Calculated properties

1. gamma-TiCu in P4/nmm: DFT-r2SCAN average QTAIM charge of Cu -0.74 e
2. CuRh2Se4 in C2/m: DFT-r2SCAN average QTAIM charge of Cu 0.54 e, average QTAIM charge of Rh 0.30 e, average QTAIM charge of Se -0.28 e
3. Ba2LaPaO6 in P2_1/c: DFT-r2SCAN average QTAIM charge of Ba 1.57 e, average QTAIM charge of La 2.12 e, average QTAIM charge of Pa 2.89 e, average QTAIM charge of O -1.36 e
4. CaNi2Ge in Pmmn: DFT-r2SCAN average QTAIM charge of Ca 1.40 e, average QTAIM charge of Ni -0.49 e, average QTAIM charge of Ge -0.43 e
5. Ti3Ni2Pd in P4/mmm: DFT-r2SCAN average QTAIM charge of Ti 1.29 e, average QTAIM charge of Ni -1.31 e, average QTAIM charge of Pd -1.27 e
6. Au2PdGa in Fmmm: DFT-r2SCAN average QTAIM charge of Au -0.33 e, average QTAIM charge of Pd -0.12 e, average QTAIM charge of Ga 0.77 e
7. HfZrCoCu in Amm2: DFT-r2SCAN average QTAIM charge of Hf 1.37 e, average QTAIM charge of Zr 1.42 e, average QTAIM charge of Co -1.45 e, average QTAIM charge of Cu -1.33 e
8. Ag4GaTe5 in I4/m: r2SCAN+rVV10 average QTAIM charge of Ag 0.19 e, average QTAIM charge of Ga 0.65 e, average QTAIM charge of Te -0.28 e
9. Sc2Cr2Ge2C in I4/mmm: DFT-r2SCAN average QTAIM charge of Sc 1.57 e, average QTAIM charge of Cr 0.90 e, average QTAIM charge of Ge -1.57 e, average QTAIM charge of C -1.78 e
10. Gd3BiO4Cl4 in Amm2: DFT-r2SCAN average QTAIM charge of Gd 2.15 e, average QTAIM charge of Bi 1.94 e, average QTAIM charge of O -1.32 e, average QTAIM charge of Cl -0.78 e
11. ErCu2Ge2 in I4/mmm: DFT-r2SCAN average QTAIM charge of Er 1.64 e, average QTAIM charge of Cu -0.15 e, average QTAIM charge of Ge -0.67 e
12. Nb4InC2Bi in P-6m2: DFT-r2SCAN average QTAIM charge of Nb 1.26 e, average QTAIM charge of In -0.58 e, average QTAIM charge of C -1.90 e, average QTAIM charge of Bi -0.68 e